Calculated properties

compound & system & theory & remark & result \\
\hline
reaction Mo(Cp)* + O* → Mo(cyclo[CCHCHCHCH])* + OH* on Mo(110) & - & r2SCAN+rVV10//rev-vdW-DF2 & this method puts whole depositions too far uphill & reaction energy (each species adsorbed separately) 0.82 eV \\
the reaction Ru(CO)* → Ru* + CO* on Ru(0001) & - & rev-vdW-DF2 & this method puts whole depositions too far uphill & reaction energy (each species adsorbed separately) -0.19 eV \\
surface reaction SiH₂Cl₂_ads → SiHCl₂_ads + H_ads on single-crystal Cu(111) & - & r2SCAN+rVV10//rev-vdW-DF2 & not checked against measurements & reaction energy (each species adsorbed separately) -0.42 eV \\
amorphous SiO₂ with 4.1 OH/nm² & reaction Mo(PhEt)2 → Mo(PhEt)* + PhEt (Mo(PhEt)2 = bis(ethylbenzene)molybdenum), lateral cell area: 1.45 nm² & ωB97M-V//r2SCAN+rVV10 & not checked against measurements; one patch of a glass that a learned potential made; the slab has a lower form & reaction energy (from the separated reactants to the separated products) 1.57 eV \\
uncovered amorphous HfO₂ surface & etch step *HfBr2 + HBr(g) → *HfBr2-Br + H (on 1 O) (HBr splitting its H-Br bond; once the site has reacted with 2 HBr), lateral cell area of 1.19 nm² & RPBE//r2SCAN+rVV10 & not checked against measurements; one patch of a glass that a learned potential made; other bonds change too; the product isn't quite the equation's & reaction energy (from the separated reactants to the product) -0.93 eV \\
reaction C2* → 2 C* on Si-terminated C49-TiSi2(021) (axes a < c < b) & - & RPBE//rev-vdW-DF2 & not checked against measurements & reaction energy (each species adsorbed separately) -0.67 eV \\
clean W(110) & reaction [C2H5S]* + Hf(NMe2)4 → NMe2* + [C2H5S]Hf(NMe2)3 (Hf(NMe2)4 = tetrakis(dimethylamido)hafnium) at a full inhibitor layer of diethyl sulfide (bound by Et2S → C2H5S* + C2H5*; 2.7 per nm²), lateral cell area: 1.48 nm² & r2SCAN+rVV10 & not checked against measurements & reaction energy (from the separated reactants to the adsorbed products) 1.38 eV; reaction energy (from the separated reactants to the separated products) 2.20 eV \\
cyclo[CCH(O)CHCHCH]_ad → CCHCHCHCHO_ad on the (211) surface of Rh & - & r2SCAN+rVV10//rev-vdW-DF2 & not checked against measurements; the slab's lower magnetic state isn't used & reaction energy (each species adsorbed separately) -1.01 eV \\
reaction TaH2(Cp)* → TaH2* + (Cp)* on Si-terminated TaSi2(10-12) & - & RPBE//rev-vdW-DF2 & this method puts whole depositions too far uphill; the surface itself rearranges & reaction energy (each species adsorbed separately) 2.09 eV \\
the reaction Ti(NH2)I* → TiI* + NH2* on N/Ti-terminated TiN(100) & - & RPBE//rev-vdW-DF2 & this method puts whole depositions too far uphill & reaction energy (each species adsorbed separately) 1.68 eV \\
Si(111) terminated with one H per outermost Si atom & etch step (*Si)SiH3 + H(g) → *Si• + SiH4(g) (H• breaking the last Si-Si back bond; once the site has reacted with 2 H2), lateral cell area of 1.15 nm² & RPBE//r2SCAN+rVV10 & not checked against measurements; its electronic state is in doubt & reaction energy (from the separated reactants to the adsorbed products, before desorption) -2.13 eV; desorption energy of the gaseous product -0.13 eV \\
CH₂NH₂* → CH₂* + NH₂* on the Si-terminated HfSi(210) surface (b < c < a) & - & r2SCAN+rVV10//rev-vdW-DF2 & not checked against measurements & reaction energy (each species adsorbed separately) -0.84 eV \\